Computed values

formula, symmetry, functional, result
K₆MnF₁₂, R3̄, r2SCAN+U, Mn–F nearest-neighbor distance 1.82 angstrom; F–F nearest-neighbor distance 2.33 angstrom; K–F nearest-neighbor distance 2.56 angstrom
C₁₆H₁₀N₄O₅, C2/c, r2SCAN+rVV10, H–O nearest-neighbor distance 1.01 angstrom; H–N nearest-neighbor distance 1.02 angstrom; C–H nearest-neighbor distance 1.08 angstrom; C–O nearest-neighbor distance 1.25 angstrom; C–N nearest-neighbor distance 1.30 angstrom; C–C nearest-neighbor distance 1.38 angstrom